According to DD-PBE0 on HSE06 geometries, scandium replacing aluminum complexed with the nitrogen vacancy in wurtzite aluminium nitride (charge -2, spin 1/2, about C1 symmetry, nucleus: Al with 3 N at 1.95 to 1.98 Å, 2.77 Å from the atom with the most spin) (remark: the isotropic part lacks core polarization) has an isotropic hyperfine parameter a for ²⁷Al of 331 MHz and an axial part b of the aluminum-27 hyperfine interaction (A∥ = A_iso + 2b) of 18.2 MHz.
According to HSE06, interstitial Ru in α-Al2O3 [R-3c] (charge +3, spin 1/2, about C1 symmetry, nucleus: Al with 6 O at 1.85 to 1.92 Å and 1 Ru at 2.26 Å, part of the defect, 2.26 Å from the atom with the most spin) (remark: the isotropic part lacks core polarization) has an isotropic hyperfine parameter a for ²⁷Al of -7.53 MHz and an axial part b of the aluminum-27 hyperfine interaction (A∥ = A_iso + 2b) of 0.96 MHz.